Computed values

Formula  Space group  Case  Method  Work function φ [eV]
LaPdIn (0001)  P-62m  outermost layer Pd2In3, subsurface La3Pd  r²SCAN  4.06
Ti2CrRh (001)  P4/mmm  outermost layer a half layer of Rh, subsurface Ti  r²SCAN  3.92
AgPtGaO4 (101)  Imma  outermost layer Ag, subsurface 3 O  r²SCAN  6.05
Mn2Al13 (011)  P-1  outermost layer Al, subsurface 2 Al  r²SCAN  4.24
La2Au5Al8Si2 (001)  Cmmm  outermost layer La2Au2Al4, subsurface Au3Al4Si2  r²SCAN  3.71
Ag3Zn5 (110)  Cmmm  outermost layer Ag, subsurface Zn  r²SCAN  4.29
Ca3Ni4In4 (100)  I-43m  outermost layer 2 In, subsurface 2 Ni  r²SCAN  4.15
Y4PtS2 (100)  Cmcm  outermost layer Y4PtS2, subsurface Y4PtS2  r²SCAN  3.14